crystal	symmetry	theory	average Bader atomic charge, Ir [e]	average Bader atomic charge, Si [e]
IrSi	Pnma	DFT (r2SCAN)	-1.32	1.32